formula  symmetry  case  theory  result  observed
Nb16Li3O32  P-1, triclinic  -  DFT-r2SCAN  crystal density 5.83 g/cm^3; energy above the convex hull of competing phases 75 meV per atom; cohesive energy of the solid 6.57 eV per atom; Fermi-level density of states 0.29 per eV per atom  -
Ti12Li8B32I  R-3m, rhombohedral  -  DFT-r2SCAN  crystal density 3.30 g/cm^3; energy above the convex hull of competing phases 3 meV per atom; cohesive energy of the solid 5.94 eV per atom; Fermi-level density of states 0.13 per eV per atom  -
La2Sn2O7  Fd-3m  -  DFT-r2SCAN  crystal density 6.74 g/cm^3; energy above the convex hull of competing phases -120 meV per atom; cohesive energy of the solid 5.90 eV per atom  -
HoWO4Cl  C2/m  -  DFT-r2SCAN  crystal density 6.21 g/cm^3; energy above the convex hull of competing phases -19 meV per atom  -
Pt3Co2  I4/mmm, tetragonal  -  DFT-r2SCAN  crystal density 16.98 g/cm^3; cohesive energy of the solid 5.44 eV per atom; Fermi-level density of states 0.684 per eV per atom  -
Ta2O5  C2/m  -  r2SCAN+rVV10  crystal density 7.63 g/cm^3; cohesive energy of the solid 7.52 eV per atom  Ta2O5 (phase not stated): density 8.24 g/cm³, cohesive energy 7.16 eV per atom (atomization enthalpy at 298 K, from measured heats, thermochemical cycle)
Si3As2O9  I-43m  -  DFT-r2SCAN  crystal density 3.48 g/cm^3; energy above the convex hull of competing phases 18 meV per atom; cohesive energy of the solid 5.61 eV per atom  -
NaRuO4  I41/a  -  DFT-r2SCAN  crystal density 3.88 g/cm^3; energy above the convex hull of competing phases 11 meV per atom; cohesive energy of the solid 4.29 eV per atom  -
TaAlB4  Cmcm  no spin  DFT-r2SCAN  crystal density 7.85 g/cm^3; Fermi-level density of states 0.071 per eV per atom  -
ZrMo7N8  P3m1  -  DFT-r2SCAN  crystal density 8.81 g/cm^3; energy above the convex hull of competing phases 96 meV per atom; cohesive energy of the solid 5.85 eV per atom; Fermi-level density of states 0.51 per eV per atom  -
VCoGe  Pnma  -  DFT-r2SCAN  crystal density 7.79 g/cm^3; cohesive energy of the solid 4.70 eV per atom; Fermi-level density of states 0.249 per eV per atom  -
Ti3Cu2La2SrBa2O15  Pc, monoclinic  -  r2SCAN+U  crystal density 6.23 g/cm^3; energy above the convex hull of competing phases 15 meV per atom; Fermi-level density of states 0.04 per eV per atom  -
YSbSi2As8Te6  P3, trigonal  -  r2SCAN+rVV10  crystal density 4.86 g/cm^3; energy above the convex hull of competing phases 28 meV per atom; cohesive energy of the solid 3.39 eV per atom  -
Au2RuReNb2  Pmma, orthorhombic  -  DFT-r2SCAN  crystal density 14.51 g/cm^3; energy above the convex hull of competing phases 45 meV per atom; cohesive energy of the solid 5.78 eV per atom; Fermi-level density of states 0.37 per eV per atom  -
AgBaP  P63/mmc, hexagonal  -  DFT-r2SCAN  crystal density 5.84 g/cm^3; energy above the convex hull of competing phases -64 meV per atom; cohesive energy of the solid 3.65 eV per atom  -
Ti2B3  Cmcm  -  DFT-r2SCAN  crystal density 4.56 g/cm^3; energy above the convex hull of competing phases 1 meV per atom; cohesive energy of the solid 6.60 eV per atom; Fermi-level density of states 0.27 per eV per atom  -
ReMo2Ca2TlO12  C2/c, monoclinic  -  DFT-r2SCAN  crystal density 5.47 g/cm^3; energy above the convex hull of competing phases 22 meV per atom; cohesive energy of the solid 5.65 eV per atom  -
ReMo11Al8N24  Amm2, orthorhombic  -  DFT-PBEsol  crystal density 7.08 g/cm^3; energy above the convex hull of competing phases -26 meV per atom; Fermi-level density of states 0.10 per eV per atom  -
AgLuOTe  P4/nmm, tetragonal  -  DFT-r2SCAN  crystal density 8.93 g/cm^3; energy above the convex hull of competing phases 60 meV per atom; cohesive energy of the solid 5.01 eV per atom  -
Hg2V2C  P-3m1, trigonal  -  DFT-r2SCAN  crystal density 11.45 g/cm^3; cohesive energy of the solid 3.84 eV per atom; Fermi-level density of states 0.433 per eV per atom  -
Cd6Ag8Pd3Ba2  R-3m, rhombohedral  -  DFT-r2SCAN  crystal density 8.79 g/cm^3; energy above the convex hull of competing phases 28 meV per atom; cohesive energy of the solid 2.67 eV per atom; Fermi-level density of states 0.39 per eV per atom  -
Hf5C3Te  P-62m  -  DFT-r2SCAN  crystal density 12.27 g/cm^3; cohesive energy of the solid 7.19 eV per atom; Fermi-level density of states 0.286 per eV per atom  -
MnN  P4/mmm, tetragonal  -  DFT-r2SCAN  crystal density 5.67 g/cm^3; energy above the convex hull of competing phases 94 meV per atom; cohesive energy of the solid 4.50 eV per atom; Fermi-level density of states 0.31 per eV per atom  -
In4Se3  Pnnm, orthorhombic  -  r2SCAN+rVV10  crystal density 5.96 g/cm^3; energy above the convex hull of competing phases 9 meV per atom; cohesive energy of the solid 3.22 eV per atom  -